First-principles data

An unsupported (10-10) film with a thickness of 1.14 nm, made of trigonal Al3Cu2 (No. 164) (10 atomic layers, Al-terminated on both sides, T = 300 K, transport along [1-210]) was studied in RPBE on rescaled r²SCAN geometries (remark: not checked against measurements), where its ballistic conductance per unit width equals 8.89 G₀/nm, its area-specific ballistic conductance G_bal/A equals 0.595 ×10¹⁵ S/m², its conductance per unit cross section relative to bulk in the ballistic limit equals 0.979 and its conductivity normalised by its bulk value at the same constant τ equals 0.824.
Within DFT-r2SCAN, a free-standing 1.81 nm thick (112) film of NbAs (I41md) (16 atomic layers, unlike faces with the top one Nb-terminated, 300 K, current along [11-1]) (remark: not checked against measurements; magnetic here, unlike the bulk, perhaps spuriously; functionals differ widely on its moments; another spin state competes; the density wasn't fully converged) is found to have a ballistic conductance per unit width for a Fermi level shift of -0.2 eV of 2.36 G₀/nm, a ballistic conductance per unit width for a Fermi level shift of -0.1 eV of 2.43 G₀/nm, a ballistic conductance per unit width for a Fermi level shift of +0.1 eV of 2.77 G₀/nm and a ballistic conductance per unit width for a Fermi level shift of +0.2 eV of 3.24 G₀/nm.
Within PBEsol on rescaled r²SCAN geometries, an unsupported (100) film with a thickness of 1.07 nm, made of cubic copper (No. 225) (6-atomic-layer slab, ordered N adsorption on the top side at a coverage of 7.8 × 10¹⁴ atoms/cm², conduction along [011] at 300 K) (remark: not checked against measurements) is found to have a ballistic conductance per unit width for a Fermi level shift of -0.2 eV of 9.46 G₀/nm, a ballistic conductance per unit width for a Fermi level shift of -0.1 eV of 8.79 G₀/nm, a ballistic conductance per unit width for a Fermi level shift of +0.1 eV of 10.1 G₀/nm and a ballistic conductance per unit width for a Fermi level shift of +0.2 eV of 10.8 G₀/nm.
Within RPBE on rescaled r²SCAN geometries, a free-standing 1.08 nm thick (0001) film of Os (P63/mmc) (5 atomic layers, with 7.7 H atoms/nm² adsorbed in an ordered layer on the top face, 300 K, current along [1-100]) (remark: not checked against measurements) is found to have a ballistic conductance per unit width for a Fermi level shift of -0.2 eV of 17.5 G₀/nm, a ballistic conductance per unit width for a Fermi level shift of -0.1 eV of 18.4 G₀/nm, a ballistic conductance per unit width for a Fermi level shift of +0.1 eV of 18.7 G₀/nm and a ballistic conductance per unit width for a Fermi level shift of +0.2 eV of 19.2 G₀/nm.
Within PBEsol on rescaled r²SCAN geometries, an unsupported (0001) film with a thickness of 1.16 nm, made of hexagonal IrAl3 (No. 194) (9 atomic layers, Al termination top and bottom, bulk-truncated d_12 = 1.32 Å to the mixed Al/Ir layer, 300 K, I ∥ [11-20]) (remark: not checked against measurements) is found to have a ballistic conductance per unit width of 5.87 G₀/nm, an area-specific ballistic conductance G_bal/A of 0.392 ×10¹⁵ S/m², a conductance per unit cross section relative to bulk in the ballistic limit of 1.46, a conductivity normalised by its bulk value at the same constant τ of 1.68 and a majority-spin ballistic conductance fraction G_maj/(G_maj + G_min) of 67 %.
An unsupported (110) film with a thickness of 2.95 nm, made of tetragonal tungsten disilicide (No. 139) (13-atomic-layer film with current flowing along [1-1-1] at 300 K) was studied in RPBE on rescaled r²SCAN geometries (remark: not checked against measurements), where its ballistic conductance per unit width for a Fermi level shift of -0.2 eV equals 12.1 G₀/nm, its ballistic conductance per unit width for a Fermi level shift of -0.1 eV equals 10.5 G₀/nm, its ballistic conductance per unit width for a Fermi level shift of +0.1 eV equals 9.84 G₀/nm and its ballistic conductance per unit width for a Fermi level shift of +0.2 eV equals 9.92 G₀/nm.
An unsupported (111) film with a thickness of 3.11 nm, made of cubic iridium (No. 225) (14-atomic-layer slab, ordered F adsorption on the top side at a coverage of 7.8 × 10¹⁴ atoms/cm², conduction along [1-21] at 300 K) was studied in PBEsol + non-self-consistent spin-orbit coupling on rescaled r²SCAN geometries (remark: not checked against measurements), where its ballistic conductance per unit width equals 58.5 G₀/nm, its area-specific ballistic conductance G_bal/A equals 1.46 ×10¹⁵ S/m², its conductance per unit cross section relative to bulk in the ballistic limit equals 0.761, its conductivity normalised by its bulk value at the same constant τ equals 0.596 and its ballistic conductance relative to the clean film along the same crystal direction equals 0.893.
Within DFT-r2SCAN, a free-standing 0.44 nm thick (100) film of OsSi (Pm-3m) (3 atomic layers, both faces Si-terminated, 300 K, current along [011]) (remark: not checked against measurements) is found to have a ballistic conductance per unit width for a Fermi level shift of -0.2 eV of 4.62 G₀/nm, a ballistic conductance per unit width for a Fermi level shift of -0.1 eV of 4.36 G₀/nm, a ballistic conductance per unit width for a Fermi level shift of +0.1 eV of 5.05 G₀/nm and a ballistic conductance per unit width for a Fermi level shift of +0.2 eV of 4.97 G₀/nm.
Within DFT-r2SCAN, an unsupported (0001) film with a thickness of 0.67 nm, made of hexagonal rhenium (No. 194) (3-atomic-layer film with current flowing along [11-20] at 300 K) (remark: not checked against measurements) is found to have a ballistic conductance per unit width of 15.4 G₀/nm, an area-specific ballistic conductance G_bal/A of 1.78 ×10¹⁵ S/m², a conductance per unit cross section relative to bulk in the ballistic limit of 1.60 and a conductivity normalised by its bulk value at the same constant τ of 1.61.
Within DFT-r2SCAN, a free-standing 1.27 nm thick (110) film of TiAl (P4/mmm) (indices of the four-atom cell, 9 atomic layers, both faces Al-terminated, 300 K, current along [001]) (remark: not checked against measurements; a lower magnetic state may have been missed) is found to have a ballistic conductance per unit width of 8.54 G₀/nm, an area-specific ballistic conductance G_bal/A of 0.523 ×10¹⁵ S/m², a conductance per unit cross section relative to bulk in the ballistic limit of 0.735 and a conductivity normalised by its bulk value at the same constant τ of 0.607.
Within PBEsol + non-self-consistent spin-orbit coupling on rescaled r²SCAN geometries, a free-standing 1.24 nm thick (10-10) film of Ta2N (P-3m1) (14 atomic layers, both faces Ta-terminated and cut 0.89 Å above the next Ta layer, 300 K, current along [1-210]) (remark: not checked against measurements; functionals differ widely on its moments) is found to have a ballistic conductance per unit width of 9.75 G₀/nm, an area-specific ballistic conductance G_bal/A of 0.611 ×10¹⁵ S/m², a conductance per unit cross section relative to bulk in the ballistic limit of 0.932 and a conductivity normalised by its bulk value at the same constant τ of 0.446.
An unsupported (110) film with a thickness of 3.99 nm, made of cubic niobium (No. 229) (17-atomic-layer film with current flowing along [001] at 300 K) was studied in RPBE on rescaled r²SCAN geometries (remark: not checked against measurements; a lower magnetic state may have been missed), where its ballistic conductance per unit width equals 88.0 G₀/nm, its area-specific ballistic conductance G_bal/A equals 1.70 ×10¹⁵ S/m², its conductance per unit cross section relative to bulk in the ballistic limit equals 0.897 and its conductivity normalised by its bulk value at the same constant τ equals 0.831.
A free-standing 1.32 nm thick (101) film of Pt2Si (I4/mmm) (12 atomic layers, both faces Pt-terminated and cut 0.82 Å above the next Si layer, 300 K, current along [010]) was studied in RPBE on rescaled r²SCAN geometries (remark: not checked against measurements), where its ballistic conductance per unit width equals 7.14 G₀/nm, its area-specific ballistic conductance G_bal/A equals 0.415 ×10¹⁵ S/m², its conductance per unit cross section relative to bulk in the ballistic limit equals 0.850 and its conductivity normalised by its bulk value at the same constant τ equals 0.620.
An unsupported (110) film with a thickness of 1.12 nm, made of cubic tungsten (No. 229) (5-atomic-layer slab, ordered H adsorption on the top side at a coverage of 7 × 10¹⁴ atoms/cm², conduction along [001] at 300 K) was studied in RPBE on rescaled r²SCAN geometries (remark: not checked against measurements), where its ballistic conductance per unit width equals 15.2 G₀/nm, its area-specific ballistic conductance G_bal/A equals 1.04 ×10¹⁵ S/m², its conductance per unit cross section relative to bulk in the ballistic limit equals 1.16, its conductivity normalised by its bulk value at the same constant τ equals 0.818 and its ballistic conductance relative to the clean film along the same crystal direction equals 0.869.
An unsupported (110) film with a thickness of 1.3 nm, made of cubic scandium trialuminide (No. 221) (9 atomic layers, Al-terminated on both sides, ordered Cl adlayer of 4.2 atoms/nm² on the top surface, T = 300 K, transport along [1-10]) was studied in RPBE on rescaled r²SCAN geometries (remark: not checked against measurements), where its ballistic conductance per unit width for a Fermi level shift of -0.2 eV equals 7.92 G₀/nm, its ballistic conductance per unit width for a Fermi level shift of -0.1 eV equals 8.15 G₀/nm, its ballistic conductance per unit width for a Fermi level shift of +0.1 eV equals 7.93 G₀/nm and its ballistic conductance per unit width for a Fermi level shift of +0.2 eV equals 7.27 G₀/nm.
Within DFT-PBEsol, an unsupported (111) film with a thickness of 0.68 nm, made of cubic platinum (No. 225) (3-atomic-layer slab, ordered Cl adsorption on the top side at a coverage of 7.5 × 10¹⁴ atoms/cm², conduction along [1-21] at 300 K) (remark: not checked against measurements; the adsorbed atoms are so close that they probably repel and overlap) is found to have a ballistic conductance per unit width for a Fermi level shift of -0.2 eV of 13.9 G₀/nm, a ballistic conductance per unit width for a Fermi level shift of -0.1 eV of 14.3 G₀/nm, a ballistic conductance per unit width for a Fermi level shift of +0.1 eV of 12.7 G₀/nm and a ballistic conductance per unit width for a Fermi level shift of +0.2 eV of 11.4 G₀/nm.
An unsupported (100) film with a thickness of 1.42 nm, made of cubic AlMo3 (No. 223) (11 atomic planes, Al/Mo termination top and bottom, 300 K, I ∥ less conductive in-plane <100> axis) was studied in DFT-r2SCAN (remark: not checked against measurements), where its ballistic conductance per unit width for a Fermi level shift of -0.2 eV equals 9.22 G₀/nm, its ballistic conductance per unit width for a Fermi level shift of -0.1 eV equals 10.1 G₀/nm, its ballistic conductance per unit width for a Fermi level shift of +0.1 eV equals 10.5 G₀/nm and its ballistic conductance per unit width for a Fermi level shift of +0.2 eV equals 11.3 G₀/nm.
Within RPBE on rescaled r²SCAN geometries, an unsupported (101) film with a thickness of 3.09 nm, made of tetragonal Al3Os2 (No. 139) ([1-1-1] transport at 300 K, 51-atomic-layer slab with two Al-terminated surfaces, each cleaved 0.59 Å above the underlying Al layer) (remark: not checked against measurements; functionals differ widely on its moments) is found to have a ballistic conductance per unit width for a Fermi level shift of -0.2 eV of 11.1 G₀/nm, a ballistic conductance per unit width for a Fermi level shift of -0.1 eV of 8.99 G₀/nm, a ballistic conductance per unit width for a Fermi level shift of +0.1 eV of 8.09 G₀/nm and a ballistic conductance per unit width for a Fermi level shift of +0.2 eV of 7.04 G₀/nm.
Within DFT-r2SCAN, an unsupported (100) film with a thickness of 0.73 nm, made of cubic AlPt (No. 198) (6 at. layers, each face Al/Pt-term. and cut 0.92 Å above next Al/Pt layer, ordered Cl(ads) on top face, 4.2 at./nm², T = 300 K, I ∥ lower-conductance in-plane <100>) (remark: not checked against measurements) is found to have a ballistic conductance per unit width for a Fermi level shift of -0.2 eV of 3.55 G₀/nm, a ballistic conductance per unit width for a Fermi level shift of -0.1 eV of 3.52 G₀/nm, a ballistic conductance per unit width for a Fermi level shift of +0.1 eV of 3.72 G₀/nm and a ballistic conductance per unit width for a Fermi level shift of +0.2 eV of 3.79 G₀/nm.
Within DFT-r2SCAN, a free-standing 1.44 nm thick (110) film of RuSi (Pm-3m) (7 atomic layers, 300 K, current along [1-10]) (remark: not checked against measurements) is found to have a ballistic conductance per unit width of 8.65 G₀/nm, an area-specific ballistic conductance G_bal/A of 0.465 ×10¹⁵ S/m², a conductance per unit cross section relative to bulk in the ballistic limit of 1.08 and a conductivity normalised by its bulk value at the same constant τ of 0.786.
Within DFT-r2SCAN, an unsupported (01-12) film with a thickness of 1.48 nm, made of trigonal Al3Pt2 (No. 164) (21-atomic-layer film with current flowing along [01-1-1] at 300 K) (remark: not checked against measurements) is found to have a ballistic conductance per unit width of 5.62 G₀/nm, an area-specific ballistic conductance G_bal/A of 0.294 ×10¹⁵ S/m², a conductance per unit cross section relative to bulk in the ballistic limit of 0.668 and a conductivity normalised by its bulk value at the same constant τ of 0.345.
An unsupported (110) film with a thickness of 0.63 nm, made of cubic tantalum carbide (No. 225) (4-atomic-layer film with current flowing along [1-10] at 300 K) was studied in DFT-r2SCAN (remark: not checked against measurements), where its ballistic conductance per unit width for a Fermi level shift of -0.2 eV equals 6.28 G₀/nm, its ballistic conductance per unit width for a Fermi level shift of -0.1 eV equals 6.27 G₀/nm, its ballistic conductance per unit width for a Fermi level shift of +0.1 eV equals 5.74 G₀/nm and its ballistic conductance per unit width for a Fermi level shift of +0.2 eV equals 5.56 G₀/nm.
An unsupported (010) film with a thickness of 3.89 nm, made of orthorhombic hafnium disilicide (No. 63) (26 atomic planes, Si termination top and bottom, bulk-truncated d_12(Si–Hf) = 2.10 Å, 300 K, I ∥ [100]) was studied in DFT-r2SCAN (remark: not checked against measurements), where its ballistic conductance per unit width equals 16.9 G₀/nm, its area-specific ballistic conductance G_bal/A equals 0.337 ×10¹⁵ S/m², its conductance per unit cross section relative to bulk in the ballistic limit equals 0.923 and its conductivity normalised by its bulk value at the same constant τ equals 0.797.
An unsupported (111) film with a thickness of 1.4 nm, made of cubic nickel (No. 225) (7-atomic-layer film with current flowing along [1-21] at 300 K) was studied in r²SCAN on rescaled PBEsol geometries (remark: not checked against measurements), where its ballistic conductance per unit width for a Fermi level shift of -0.2 eV equals 24.3 G₀/nm, its ballistic conductance per unit width for a Fermi level shift of -0.1 eV equals 24.9 G₀/nm, its ballistic conductance per unit width for a Fermi level shift of +0.1 eV equals 26.4 G₀/nm and its ballistic conductance per unit width for a Fermi level shift of +0.2 eV equals 26.5 G₀/nm.
An unsupported (11-20) film with a thickness of 1.13 nm, made of hexagonal molybdenum phosphide (No. 187) (7-atomic-layer slab, ordered F adsorption on the top side at a coverage of 5.6 × 10¹⁴ atoms/cm², conduction along [0001] at 300 K) was studied in PBEsol on rescaled r²SCAN geometries (remark: not checked against measurements; functionals differ widely on its moments), where its ballistic conductance per unit width for a Fermi level shift of -0.2 eV equals 9.00 G₀/nm, its ballistic conductance per unit width for a Fermi level shift of -0.1 eV equals 7.74 G₀/nm, its ballistic conductance per unit width for a Fermi level shift of +0.1 eV equals 8.82 G₀/nm and its ballistic conductance per unit width for a Fermi level shift of +0.2 eV equals 6.96 G₀/nm.
Within DFT-r2SCAN, an unsupported (110) film with a thickness of 0.84 nm, made of orthorhombic zirconium disilicide (No. 63) ([1-10] transport at 300 K, 14-atomic-layer slab with two Si-terminated surfaces, each cleaved 0.37 Å above the underlying Si layer) (remark: not checked against measurements) is found to have a ballistic conductance per unit width for a Fermi level shift of -0.2 eV of 3.50 G₀/nm, a ballistic conductance per unit width for a Fermi level shift of -0.1 eV of 3.38 G₀/nm, a ballistic conductance per unit width for a Fermi level shift of +0.1 eV of 2.38 G₀/nm and a ballistic conductance per unit width for a Fermi level shift of +0.2 eV of 2.41 G₀/nm.
Within DFT-r2SCAN, an unsupported (111) film with a thickness of 0.68 nm, made of cubic AlSc (No. 221) (7 atomic layers, Al-terminated on both sides, T = 300 K, transport along [1-21]) (remark: not checked against measurements) is found to have a ballistic conductance per unit width of 3.17 G₀/nm, an area-specific ballistic conductance G_bal/A of 0.361 ×10¹⁵ S/m², a conductance per unit cross section relative to bulk in the ballistic limit of 0.943 and a conductivity normalised by its bulk value at the same constant τ of 0.619.
An unsupported (010) film with a thickness of 0.62 nm, made of orthorhombic titanium disilicide (No. 70) (a < b < c, 9 atomic layers thick, both surfaces Si-terminated and cut 0.72 Å above the next Ti layer, ordered H adlayer of 4.9 atoms/nm² on the top surface, transport along [100] at 300 K) was studied in PBEsol on rescaled r²SCAN geometries (remark: not checked against measurements), where its ballistic conductance per unit width for a Fermi level shift of -0.2 eV equals 2.87 G₀/nm, its ballistic conductance per unit width for a Fermi level shift of -0.1 eV equals 2.53 G₀/nm, its ballistic conductance per unit width for a Fermi level shift of +0.1 eV equals 3.14 G₀/nm and its ballistic conductance per unit width for a Fermi level shift of +0.2 eV equals 4.89 G₀/nm.